| Formula | Symmetry | Case | Method | Remark | Result |
|---|---|---|---|---|---|
| HfMn6Sn6(10-11) slab | P6/mmm | 4.1 Å thick film | DFT-PBEsol | - | work function 4.5 eV |
| La4CoNi3O10 | P-1 | - | HISS | - | calculated E_gap 3.3 eV |
| GaO(010) slab | Immm | 7.9 Å thick film | DFT-PBEsol | - | calculated direct band gap 2.102 eV |
| CdSnO3 | P21/m | (010) surface, 9.8 Å film | DFT-HSE06 | - | E_vac − E_CBM 4.5 eV |
| Ru5Rh3Pt2 | P3m1 | copper-for-rhodium substitution (site 3 of 3), Cu doping level: 8.33% | DFT-HSE06 | - | electronic density of states near the Fermi level (within about 0.4 eV) 0.864 states/eV per atom |
| K2CdAsH | P21/m | neutral interstitial oxygen, cell size N_atoms = 30 | DD-RSH-CAM | - | calculated largest energy gap near the Fermi level 2.100 eV; calculated energy gap between occupied and unoccupied states 2.100 eV |
| Ba2TaS2Se2 | I4/mmm | - | DFT-r2SCAN | - | cell volume per atom 27 A^3/atom |
| TiPtNiZn | I-4m2 | neutral vacancy on the zinc sublattice, cell size N_atoms = 32 | DFT-PBEsol | doubtful: the average over energy may be far from the value at the Fermi level itself, and can even change the other way | electronic density of states near the Fermi level (within about 0.4 eV) 0.513 states/eV per atom |
| Ti7FeCo5 | Cm | - | SevenNet-0 (machine-learned potential) | - | Voigt–Reuss–Hill shear modulus 25.13 GPa; VRH Young's modulus 71.49 GPa; maximum zone-centre vibrational frequency of the computational cell 281.3 cm-1; energy of mixing ΔE_mix (reference states: Ti7Co6 and Ti7Fe6, both in space group R-3m) -3.221 meV per atom; Poisson's ratio (Hill) 0.422; polycrystalline P-wave velocity 5.366 km/s |
| LaAl2C2(10-11) slab | P-3m1 | 11.0 Å thick film | DFT-r2SCAN | - | work function 2.3 eV |
| CrFe3Sb4 | P-3m1 | Bi substituting for Sb (next to 3 Cr and 3 Fe), 1 in 16 | PET-OMat-S (machine-learned potential) | - | energy of substitution 0.8 eV |
| Sc3Ni8In | R3m | - | DFT-PBEsol | - | electronic density of states near the Fermi level (within about 0.4 eV) 0.828 states/eV per atom |
| Fe2GaB2 | Cmmm | - | MACE-MPA-0 (machine-learned potential) | - | cell volume per atom 9 A^3/atom |
| Ti3WGe4Si4 | P2 | hafnium-for-titanium substitution (next to 6 Ge, 4 Si, 2 Ti and 2 W), site fraction 1/6 | DFT-r2SCAN | - | electronic density of states near the Fermi level (within about 0.4 eV) 0.350 states/eV per atom |
| MgZn5O6 | P-4m2 | neutral Mg vacancy, 48-atom cell | DFT-PBEsol | doubtful: the moment doesn't fit the electron count, so bands are partly filled on this k-mesh | total spin magnetic moment of the cell 1.551 μ_B; max. atomic spin moment ms 0.280 μ_B |
| Sn2S3Te | C2/m | two-dimensional (2D) nanosheet, number of layers: 1 | r2SCAN+D3(BJ) | - | IP 6.2 eV |
| La13Zn2 | P-1 | neutral vacancy on the lanthanum sublattice (site 1 of 7), 30-atom supercell, La-rich conditions | DFT-HSE06 | doubtful: it includes the strain energy of another functional's geometry | defect formation enthalpy ΔHf 1.2 eV |
| LaZnAs2(100) slab | P4/nmm | 8.1 Å thick film | SevenNet-l3i5 (machine-learned potential) | - | surface energy γ 0.6 J/m^2 |
| LaIrZn | P31m | gallium-for-zinc substitution, site fraction 1/9 | DFT-r2SCAN | - | energy of substitution -0.5 eV |
| Ru4RhPt3 | P4mm | - | DFT-PBEsol | - | compression modulus 312 GPa |
| Cu4AlGa2BS8 | C2 | - | DFT-PBEsol | doubtful: it relaxed to a cell whose proportions differ from the given one's by over 8% | cell volume per atom 17 A^3/atom |
| MgPt2Al(110) slab | P4/mmm | 8.2 Å thick film | DFT-HSE06 | - | work function 4.5 eV |
| TaRuP | Pnma | - | optB88-vdW | - | electronic density of states near the Fermi level (within about 0.4 eV) 0.352 states/eV per atom |
| TiRh8 | - | (110) film, about 11 Å thick ({100} on the underlying cubic axes), with Pt for the outermost Rh | HISS | - | electronic density of states near the Fermi level (within about 0.2 eV) 0.562 states/eV per atom |
| Sr2Ir4InSb3 | C222 | Ge substituting for Sb (4-fold site), 1 in 9 | DFT-PBEsol | - | energy of substitution 0.1 eV |
| ScPtNiGa | P63mc | - | HSEsol | - | calculated E_gap 0.0 eV |
| In2Ga3Sb5 | I-4m2 | - | PET-MAD-S 1.6 (machine-learned potential) | - | compression modulus 45 GPa |
| CoNi2AgAl4 | P4/mmm | neutral nickel-on-silver antisite, 32-atom supercell, referenced to the pure elements | r2SCAN+rVV10 | - | defect formation enthalpy ΔHf -1.3 eV |
| Mg2Cu3Ga | P63/mmc | - | DFT-r2SCAN | - | unit cell dimension a 5.038 Å; lattice parameter c 7.919 Å |
| L21 DyAu2In(110) slab | - | 4.9 Å thick film | DFT-HSE06 | - | spin polarisation of the electronic states near the Fermi level 12.92 %; max. atomic spin moment ms 5.043 μ_B |
| W2Mo5CrN8 | P3m1 | - | WC | - | electronic density of states near the Fermi level (within about 0.4 eV) 0.471 states/eV per atom |
| Sc5N4 | R-3m | P substituting for N (site 1 of 2), 6.25% P | DFT (LDA) | - | electronic density of states near the Fermi level (within about 0.4 eV) 0.322 states/eV per atom |